We ran PBEsol + Boltzmann transport with a constant relaxation time on triplatinum tetroxide (#223) (r2SCAN structure) (remark: the same calculation in r2SCAN missed its lab check on Hall coefficients for a constant mean free path) and found that its ordinary weak-field Hall coefficient at 295 K (negative if electron-like) is 1.78 ×10⁻¹⁰ m³/C.

We ran LAK + Boltzmann transport with a constant mean free path on LaNi2Al3 (#63) (r2SCAN structure, axes c < b < a) (remark: the same calculation in r2SCAN missed its lab check; the mean Hall coefficient's sign depends on the scattering that is assumed) and found that its ordinary weak-field Hall coefficient at 295 K (negative if electron-like) (field along a) is 4.49 ×10⁻¹⁰ m³/C, its ordinary weak-field Hall coefficient at 295 K (negative if electron-like) (field along b) is 1.62 ×10⁻¹⁰ m³/C, its ordinary weak-field Hall coefficient at 295 K (negative if electron-like) (field along c) is -7.96 ×10⁻¹⁰ m³/C and its ordinary weak-field Hall coefficient at 295 K (negative if electron-like) (averaged over directions) is -0.618 ×10⁻¹⁰ m³/C.

We ran r2SCAN + Boltzmann transport with a constant mean free path on cubic BaNbO3 (r2SCAN structure) (remark: this method missed its lab check) and found that its ordinary weak-field Hall coefficient at 295 K (negative if electron-like) is -3.23 ×10⁻¹⁰ m³/C.

When CuAuSn (#139) (r2SCAN structure) is calculated with LAK + Boltzmann transport with a constant relaxation time (remark: the same calculation in r2SCAN missed its lab check on Hall coefficients for a constant mean free path), the ordinary weak-field Hall coefficient at 295 K (negative if electron-like) (field along a) is -1.09 ×10⁻¹⁰ m³/C, the ordinary weak-field Hall coefficient at 295 K (negative if electron-like) (field along c) is -0.492 ×10⁻¹⁰ m³/C and the ordinary weak-field Hall coefficient at 295 K (negative if electron-like) (averaged over directions) is -0.890 ×10⁻¹⁰ m³/C.

We ran r2SCAN with spin–orbit coupling + Boltzmann transport with a constant mean free path on PdPb2 (#140) (r2SCAN structure) (remark: the same calculation in r2SCAN missed its lab check; a component's sign depends on the scattering that is assumed) and found that its ordinary weak-field Hall coefficient at 295 K (negative if electron-like) (field along a) is -0.118 ×10⁻¹⁰ m³/C, its ordinary weak-field Hall coefficient at 295 K (negative if electron-like) (field along c) is -1.68 ×10⁻¹⁰ m³/C and its ordinary weak-field Hall coefficient at 295 K (negative if electron-like) (averaged over directions) is -0.640 ×10⁻¹⁰ m³/C.

When Na2In (#20) (r2SCAN structure, axes a < c < b) is calculated with HSE06 + Boltzmann transport with a constant relaxation time (remark: the same calculation in r2SCAN missed its lab check on Hall coefficients for a constant mean free path; its Fermi surface is small, so slight doping could change this greatly), the ordinary weak-field Hall coefficient at 295 K (negative if electron-like) (field along a) is -225 ×10⁻¹⁰ m³/C, the ordinary weak-field Hall coefficient at 295 K (negative if electron-like) (field along b) is -393 ×10⁻¹⁰ m³/C, the ordinary weak-field Hall coefficient at 295 K (negative if electron-like) (field along c) is -574 ×10⁻¹⁰ m³/C and the ordinary weak-field Hall coefficient at 295 K (negative if electron-like) (averaged over directions) is -398 ×10⁻¹⁰ m³/C.

When LaGa2 (#191) (r2SCAN structure) is calculated with LAK + Boltzmann transport with a constant mean free path (remark: the same calculation in r2SCAN missed its lab check; the lattice has imaginary phonons at 295 K in one or more functionals; a component's sign depends on the scattering that is assumed), the ordinary weak-field Hall coefficient at 295 K (negative if electron-like) (field along a) is 0.761 ×10⁻¹⁰ m³/C, the ordinary weak-field Hall coefficient at 295 K (negative if electron-like) (field along c) is -0.815 ×10⁻¹⁰ m³/C and the ordinary weak-field Hall coefficient at 295 K (negative if electron-like) (averaged over directions) is 0.236 ×10⁻¹⁰ m³/C.

We ran HSE06 + Boltzmann transport with a constant relaxation time on HfPtGa (#190) (r2SCAN structure) (remark: the same calculation in r2SCAN missed its lab check on Hall coefficients for a constant mean free path; a component's sign depends on the scattering that is assumed; so anisotropic that a polycrystal's value can lie far from the mean) and found that its ordinary weak-field Hall coefficient at 295 K (negative if electron-like) (field along a) is -6.47 ×10⁻¹⁰ m³/C, its ordinary weak-field Hall coefficient at 295 K (negative if electron-like) (field along c) is -19.4 ×10⁻¹⁰ m³/C and its ordinary weak-field Hall coefficient at 295 K (negative if electron-like) (averaged over directions) is -10.8 ×10⁻¹⁰ m³/C.

When Ba2N (R-3m) (r2SCAN structure) is calculated with PBEsol + Boltzmann transport with a constant mean free path (remark: the same calculation in r2SCAN missed its lab check; without dispersion, so weakly bound layers or chains may lie too far apart; so anisotropic that a polycrystal's value can lie far from the mean), the ordinary weak-field Hall coefficient at 295 K (negative if electron-like) (field along a) is -10.5 ×10⁻¹⁰ m³/C, the ordinary weak-field Hall coefficient at 295 K (negative if electron-like) (field along c) is -0.516 ×10⁻¹⁰ m³/C and the ordinary weak-field Hall coefficient at 295 K (negative if electron-like) (averaged over directions) is -7.16 ×10⁻¹⁰ m³/C.

When YPd2Al (#194) (r2SCAN structure) is calculated with LAK + Boltzmann transport with a constant mean free path (remark: the same calculation in r2SCAN missed its lab check; the mean Hall coefficient's sign depends on the scattering that is assumed), the ordinary weak-field Hall coefficient at 295 K (negative if electron-like) (field along a) is -0.762 ×10⁻¹⁰ m³/C, the ordinary weak-field Hall coefficient at 295 K (negative if electron-like) (field along c) is -0.122 ×10⁻¹⁰ m³/C and the ordinary weak-field Hall coefficient at 295 K (negative if electron-like) (averaged over directions) is -0.549 ×10⁻¹⁰ m³/C.

When orthorhombic Y3Ge5 (r2SCAN structure, axes a < c < b) is calculated with PBEsol + Boltzmann transport with a constant mean free path (remark: the same calculation in r2SCAN missed its lab check; a component's sign depends on the scattering that is assumed; so anisotropic that a polycrystal's value can lie far from the mean), the ordinary weak-field Hall coefficient at 295 K (negative if electron-like) (field along a) is 6.38 ×10⁻¹⁰ m³/C, the ordinary weak-field Hall coefficient at 295 K (negative if electron-like) (field along b) is 6.71 ×10⁻¹⁰ m³/C, the ordinary weak-field Hall coefficient at 295 K (negative if electron-like) (field along c) is 1.83 ×10⁻¹⁰ m³/C and the ordinary weak-field Hall coefficient at 295 K (negative if electron-like) (averaged over directions) is 4.97 ×10⁻¹⁰ m³/C.

When C15 TaV2 (Fd-3m) (r2SCAN structure) is calculated with r2SCAN + Boltzmann transport with a constant relaxation time (remark: this method missed its lab check on Hall coefficients for a constant mean free path), the ordinary weak-field Hall coefficient at 295 K (negative if electron-like) is 3.09 ×10⁻¹⁰ m³/C.

When RbAgF3 (I4/mcm) (r2SCAN structure) is calculated with PBEsol + Boltzmann transport with a constant relaxation time (remark: the same calculation in r2SCAN missed its lab check on Hall coefficients for a constant mean free path; the mean Hall coefficient's sign depends on the scattering that is assumed), the ordinary weak-field Hall coefficient at 295 K (negative if electron-like) (field along a) is 2.27 ×10⁻¹⁰ m³/C, the ordinary weak-field Hall coefficient at 295 K (negative if electron-like) (field along c) is 7.92 ×10⁻¹⁰ m³/C and the ordinary weak-field Hall coefficient at 295 K (negative if electron-like) (averaged over directions) is 4.16 ×10⁻¹⁰ m³/C.

When CsCl-type YAu (r2SCAN structure) is calculated with LAK + Boltzmann transport with a constant relaxation time (remark: the same calculation in r2SCAN missed its lab check on Hall coefficients for a constant mean free path), the ordinary weak-field Hall coefficient at 295 K (negative if electron-like) is 0.380 ×10⁻¹⁰ m³/C.

We ran HSE06 + Boltzmann transport with a constant relaxation time on Ti3AlC2 (P63/mmc) (r2SCAN structure) (remark: the same calculation in r2SCAN missed its lab check on Hall coefficients for a constant mean free path; so anisotropic that a polycrystal's value can lie far from the mean) and found that its ordinary weak-field Hall coefficient at 295 K (negative if electron-like) (field along a) is 3.84 ×10⁻¹⁰ m³/C, its ordinary weak-field Hall coefficient at 295 K (negative if electron-like) (field along c) is 1.10 ×10⁻¹⁰ m³/C and its ordinary weak-field Hall coefficient at 295 K (negative if electron-like) (averaged over directions) is 2.93 ×10⁻¹⁰ m³/C.

We ran RPBE + Boltzmann transport with electron-phonon scattering on MgNi2Sn (#225) (remark: the same calculation in r2SCAN missed its lab check on Hall coefficients for a constant mean free path) and found that its ordinary weak-field Hall coefficient at 295 K (negative if electron-like) is 0.410 ×10⁻¹⁰ m³/C and its phonon-limited Hall mobility at 295 K is 4.2 cm²/(V s).